r2SCAN+rVV10 predicts that I4/mmm Pt2Si(100) on Fm-3m CrN(100) (remark: this method failed a lab check: work of separation) has a work per unit area to separate the interface into two free surfaces of 1.76 J/m^2.
r2SCAN+rVV10 predicts that P4/mmm BaNb7O9(001) on P63/mmc Cr2AlC(10-10) has a work per unit area to separate the interface into two free surfaces of 1.07 J/m^2, a shortest nearest-neighbor distance across the interface of 1.81 Å and a work function difference (BaNb7O9 minus Cr2AlC) of -1.36 eV.
r2SCAN+rVV10 gives Ni(001) deposited on ZnAl2O4(001) (remark: this method failed a lab check: a work of adhesion's change between two substrates) a reversible work per unit area to separate the interface into two free surfaces of 1.33 J/m^2, an adhesion energy W_ad (capped at twice the metal's surface energy) of 1.33 J/m^2 and an equilibrium contact angle of 123 deg.
r2SCAN+rVV10 predicts that Bi(01-15) deposited on cubic CdS(100) (remark: this method failed a lab check: work of separation) has a work per unit area to separate the interface into two free surfaces of 0.37 J/m^2.